Simulation summary

NaSSeY (#160), I atom occupying a Se lattice site (ISe), 1 out of 7 | r²SCAN | lattice parameter along the a axis: 4.056 Å | unit-cell edge length c: 20.50 Å | average nearest-neighbor distance at the 6-coordinate dopant site: 3.130 Å | atomic volume change ΔΩ/Ω0: 1.014 %
strontium aluminum oxide (Sr3Al2O6) (#139), (101) surface plane, 3.7 Å thick layer | TASK | VBM depth below vacuum: 4.75 eV
geikielite (MgO3Ti), Fe atom occupying a Mg lattice site (FeMg), 1 out of 8 | PBEsol | M_tot per cell: 4 μB | highest spin magnetic moment among all atomic sites: 3.376 μB
TiRu4Al3 (I4/mmm), neutral Al vacancy (site 1 of 2), 32-atom cell | r²SCAN | density of electronic states g(E) within roughly 0.4 eV on either side of the Fermi level: 0.769 states/eV per atom
BiGe2HfO8 (#119), (100) surface plane, 10.2 Å thick layer | LDA | density of electronic states g(E) within roughly 0.2 eV on either side of the Fermi level: 0.211 states/eV per atom
URh2Ge2 (P4/nmm), (100) surface, 6.2 Å film | PBEsol+SOC (remark: not the ground state; doubtful: the cell's symmetry or starting geometry may have kept it from a lower structure) | magnetic moment per atom: 0.43 μ_B/atom
Ti4V2C3N3 (P3m1) | PBEsol | density of electronic states g(E) within roughly 0.4 eV on either side of the Fermi level: 0.435 states/eV per atom
zirconium vanadium boride (ZrV2B2) (#139), (100) surface plane, 6.8 Å thick layer | HSE06 | theoretical energy band gap: 0.00 eV
thallium chromium fluoride (Tl2CrF6) (#164), (11-20) surface plane, 8.7 Å thick layer | PBEsol | work function: 6.10 eV
intermetallic FePt4Pd (#123), (101) surface plane, 10.6 Å thick layer | PBEsol | work function: 5.20 eV
scandium tin bismuth nitride (Sc4SnBiN2) (#187) | r²SCAN | atomic volume: 17.3 Å³/atom
lanthanum phosphide (La3P2) (#166), (11-20) surface plane, 6.2 Å thick layer | r²SCAN | work function: 2.77 eV
AcBr2I (#63), (010) surface plane, 12.2 Å thick layer | HSE06 | VBM depth below vacuum: 7.20 eV
Au2ZnGa2 (P63/mmc), Ag substituting for Au, 1 in 12 | PBEsol | substitution energy: 0.69 eV
Sr2Ca2Zn3 (R-3m) | r²SCAN | lattice parameter along the a axis: 5.258 Å | unit-cell edge length c: 26.87 Å
CdHgSe2Te2Zn2 (#6) | PBEsol+D3(BJ) (remark: doubtful: it includes the strain energy of another functional's geometry) | ΔH_mix relative to CdHgZn2Te4 (Pm) and CdHgZn2Se4 (Pm): 11.50 meV per atom